Simulation summary

We ran PBEsol ΔSCF on HSE06 geometries on an In atom (bonded to 5 O at 2.01 to 2.15 Å; 4.8 Å into the amorphous InGaZnO4 from the interface) in a stack of amorphous SiO2 on amorphous InGaZnO4 (remark: atoms' shifts narrowly missed their lab check; one small model of the interface) and found that its core-level shift (CLS) of In 3d from its mean binding energy at interior sites of the amorphous InGaZnO4 is -0.09 eV, its initial-state In 3d core-level shift with respect to the average line position inside the a-InGaZnO4 is -0.10 eV and its final-state screening component of the In 3d XPS shift from the mean line in the bulk-like region of the amorphous InGaZnO4 is 0.01 eV.

We ran optB88-vdW//rev-vdW-DF2 on SiH2I on the Ni/Si-terminated (111) surface of NiSi (remark: the same calculation in rev-vdW-DF2 missed its lab check) and found that its energy of formation from SiH4(g), HI(g) and H2(g) is -1.88 eV.

When Ge on N's site in beta-Si3N4 (P63/m) (on the N site with 3 Si neighbours at a mean 1.74 Å, net spin 0 μB at charge +3 and 1 μB at charge +2, in a metastable form at charge +2) is calculated with HISS (remark: it has rearranged away from the named sites; one charge is never the lowest (negative U); such values missed their lab check), the vertical transition energy for radiative electron capture, initial charge state +3 is 3.68 eV, the vertical excitation energy from the defect level to the CBM, initial charge state +2 is 6.35 eV, the vertical PL energy, valence band hole captured by the defect at q = +2 is 0.28 eV and the vertical valence-band-to-defect transition energy, initial charge +3 is 2.94 eV.

When an In atom (bonded to 6 O at 2.11 to 2.22 Å) in melt-quenched amorphous InGaZnO4 (quench rate 270 K/ps) (defect-free, melt-quenched sample 4) is calculated with HSE06 on r²SCAN geometries (remark: such values missed their lab check, which had only other elements; a learned potential made the glass), the ¹¹⁵In nuclear quadrupole coupling constant (C_Q) is 179 MHz.

We ran LC-ωPBE-D3(BJ)/SMD//B3LYP-D4 on NH2O⁻-induced Ge–Ge cleavage of GeH2(GeH3)-GeH3 in water (cluster model for Ge) (adduct-free direct pathway, 1 M etchant, 3 added explicit waters) (remark: this method missed its lab check; the change with temperature is unreliable; ωB97M-V's barriers for Ge and SiGe are far above those from measured etch rates) and found that its base-10 logarithm of the per-bond Eyring rate in s⁻¹ at 80 °C and an etchant concentration of 1 mol L⁻¹ is -7.4.

We ran DD-r²SCAN + one-dimensional multiphonon theory with HSE06 coupling on interstitial silver in m-HfO2 (spin magnetic moments of 1 and 0 μB in charge states +2 and +1, respectively) (remark: one vibration describes it poorly; the host also self-traps holes; such values missed their lab check badly, and real capture can be far faster) and found that its direct multiphonon hole capture cross-section at 300 K, charge state +1 is 2.1e-18 cm².

When thermal ALD of Mo on Mo(110) using Mo(C6H6)2 and NH3 (doses: 10 Pa for 2 s then 100 Pa for 10 s, with 5 s purges) is calculated with a mean-field microkinetic model on r²SCAN+rVV10//rev-vdW-DF2 (worse than guessing on published processes) (remark: this model missed its lab check; the model has no sink for the precursor's carbon, so any that stays limits growth; no growth of Mo, with solid C favoured; that may be false, as this functional puts deposition too far uphill; may be a numerical spike), the net areal density of Mo atoms added per cycle at 400 °C is 0.00 atoms/nm².

We ran PBE0-D3(BJ)/SMD//B3LYP-D4 on the aqueous cleavage of the Si-N bond of Si(NH2)2(OH)-NHSiH3 (a cluster model of silicon nitride) by water (helped by H3PO4) (3 further explicit waters, etchant at 1 mol/L, associative path) (remark: this method missed its lab check) and found that its Gibbs energy of the eighth transition state relative to the separated reactants (Si-N breaks, 25 °C) is -21.0 kJ/mol and its ΔG_PC relative to isolated reactants (T = 25 °C) is -53.1 kJ/mol.

We ran scalar-relativistic MP2 on an isolated Mn⁰–Tl⁰ atom pair (lowest state found, referenced to the free atoms) (remark: not checked against measurements; lacks spin-orbit coupling, which matters here) and found that its interaction potential at an internuclear distance of 1 Å is 183.8 eV, its interaction potential at an internuclear distance of 1.1 Å is 121.4 eV, its interaction potential at an internuclear distance of 1.2 Å is 81.83 eV, its interaction potential at an internuclear distance of 1.3 Å is 54.15 eV, its interaction potential at an internuclear distance of 1.4 Å is 38.21 eV and its interaction potential at an internuclear distance of 1.5 Å is 25.84 eV.

We ran PBEsol on Sb substitution for Si at the (131) TB of C54 TiSi2 (solute coverage of one atom per 0.73 nm², a < b < c setting) (remark: not checked against measurements) and found that its ΔE_seg for the lowest-energy segregation site, bulk TiSi2 substitutional reference (negative = attractive) is -0.02 eV.

We ran r²SCAN on a Ga atom (with a share of the trapped electrons; neighbours O at 1.91, 1.94 and 2.02 Å; nearest metal In at 2.91 Å; 1.58 Å from the defect) at an O vacancy (charge 0; the missing O was bonded to 2 In and 1 Ga; nearest metals Ga at 1.6 Å, In at 2.2 Å, In at 2.6 Å, Ga at 3.0 Å and In at 3.6 Å) in amorphous indium gallium oxide with an atomic In:Ga ratio of 3:1 (remark: not checked against measurements; a learned potential made the glass; with the core hole its sign may differ) and found that its ΔE_B(Ga 1s, initial state) with respect to the pristine-film Ga average is 0.25 eV and its initial-state Ga 1s core-level shift (CLS) from the same atom's binding energy in the pristine structure is 0.18 eV.

When the reaction HI(g) → I(surface) + 1/2 H2(g) on Al(110) surface carrying 6.7 adsorbed iodine atoms per nm², with no termination before adsorption (simulation cell with a 0.90 nm² cross-section parallel to the surface) is calculated with RPBE//r²SCAN+rVV10 (remark: r2SCAN+rVV10 missed its lab check), the coverage-averaged reaction energy, 0 → this coverage is -1.00 eV.